Q: What does r2SCAN ΔSCF give for an O atom (neighbours Zn at 2.10 Å (which has 4 O), In at 2.15 Å (6 O), In at 2.18 Å (6 O), In at 2.32 Å (6 O); 2.55 Å from the defect) at interstitial H (charge -1; as H on metal; nearest metals Zn at 1.8 Å, In at 2.0 Å, Zn at 2.1 Å, Ga at 3.1 Å and Ga at 3.4 Å) in amorphous InGaZnO₄ generated with a cooling rate of 3 K/ps (remark: not checked against measurements; a learned potential made the glass; usually not the lowest form at this charge; includes a lasting rearrangement of the glass; without the cell's charged background, about 0.2 eV higher per unit of positive charge)?
A: The O 1s chemical shift in binding energy, referenced to the average of all O sites in the defect-free film is -0.77 eV.

Q: What does r2SCAN+rVV10 with PBEsol's Born charges and ε∞ give for perovskite CaTiO₃:La,Ga (1 La_Ca + 1 Ga_Ti per 8 f.u.) (one special quasirandom structure, stress-free geometry, space group P1, pseudocubic a ≤ b ≤ c, mechanically clamped single domain at 0 K) (remark: this method missed its lab check; the cell is polar, so this may be a frozen ferroelectric's response; r2SCAN+rVV10 overestimates undoped CaTiO3's permittivity)?
A: The isotropic average of the static dielectric tensor is 167, the static dielectric constant ε0 in the a direction is 121, the static relative permittivity along the b axis is 213 and the static εr along c is 168.

Task: estimate the HSE06 on r2SCAN geometries (VASP) result for Y on Al's site at the intrinsic stacking fault on (111) in AlN in F-43m (charge 0, relative to its site in the bulk) (remark: not checked against measurements).
Answer: E_seg (hexagonal stacking, 0.3 Å from the fault midplane toward the cation face) -0.064 eV, site energy E_site in hexagonal (ABA) stacking at a distance of 2.2 Å from the central plane of the fault in the anion-face direction 0.039 eV and segregation energy in a cubic-stacked layer 2.8 Å from the fault centre towards the cation face -0.143 eV

Q: What does PBEsol ΔSCF on r2SCAN geometries give for Si incorporated on the Al sublattice neighboring C incorporated on the Al sublattice in alpha-aluminum oxide (charge +2, atom: O with 1 C at 1.30 Å and 1 Al at 2.02 Å, 1.3 Å from the defect) (remark: such values missed their lab check)?
A: The O 1s core-level shift relative to the perfect crystal is 3.02 eV.

Task: estimate the PBEsol on HSE06 geometries result for As incorporated on the Si sublattice neighboring Al incorporated on the Si sublattice in quartz (silica) in P3₂21 (charge -1, spin 1/2, about C1 symmetry, nucleus: Si with 4 O at 1.61 to 1.62 Å, 3.12 Å from the atom with the most spin) (remark: this charge is never the stable one; the isotropic part lacks core polarization).
Answer: ²⁹Si isotropic hyperfine coupling constant 0.84 MHz and anisotropic ²⁹Si hyperfine constant b (A∥ = a + 2b) -1.63 MHz

Q: What does HSE06 ΔSCF on r2SCAN+rVV10 geometries give for a C atom (in CH3; bonded to 3 H, and to Si of the surface) of reacted AlMeCl2 (split into AlCl2 (on Si) and CH3 (on Si)) on bare Si(100) in the p(2×2) buckled-dimer reconstruction (coverage = 0.85/nm2) (remark: not checked against measurements; other products may be lower)?
A: The core-level C 1s binding-energy shift (relative to C bonded to 3 H and Al in gaseous AlMeCl2) is -1.58 eV.

Q: What does binary-encounter-Bethe (BEB) theory on Hartree-Fock orbitals with an ωB97M-V threshold give for gaseous MnH(CO)4 (name: tetracarbonylhydridomanganese) (remark: not checked against measurements; Hartree-Fock's electronic state may differ from DFT's)?
A: The σ_ion (total, electron impact, 10 eV) is 0.356 Å², the σ_ion (total, electron impact, 12 eV) is 0.879 Å², the σ_ion (total, electron impact, 15 eV) is 1.72 Å², the σ_ion (total, electron impact, 20 eV) is 3.49 Å², the σ_ion (total, electron impact, 30 eV) is 7.77 Å² and the σ_ion (total, electron impact, 50 eV) is 12.1 Å².

Task: estimate the rev-vdW-DF2//r2SCAN+rVV10 result for the reaction Hf(NMe2)4 → Hf(NMe2)3* + NMe2* (Hf(NMe2)4 = tetrakis(dimethylamido)hafnium) at a full inhibitor layer of pivalic acid (bound by tBuCOOH → C5H9O2* + ½ H2; 3.8 per nm²), less one molecule per cell, on pristine Ru(0001) (surface cell area 1.57 nm²) (remark: not checked against measurements; from a constrained structure, not a true saddle; the inhibitors move aside, over an unknown barrier).
Answer: ΔETS (vs. separated reactants) 3.06 eV, activation energy Ea referenced to the adsorbed state 3.90 eV and change in transition-state energy on inhibition, inhibited minus uninhibited, most favourable site on each surface 5.62 eV